Computed values

formula; case; theory; average Zr–Br bond length [angstrom]; average Zr–C bond length [angstrom]; shortest intermolecular carbon–hydrogen contact distance [angstrom]; shortest intermolecular bromine–hydrogen contact distance [angstrom]; nearest H–H distance between neighbouring molecules [angstrom]
solid Zr(C13H14)Br2 (C13H14 has SMILES CC(C)(c1ccc[cH-]1)c1ccc[cH-]1); molecular crystal, space group P21/m, 2 formula units per primitive cell; rev-vdW-DF2; 2.599; 2.506; 2.59; 2.78; 2.40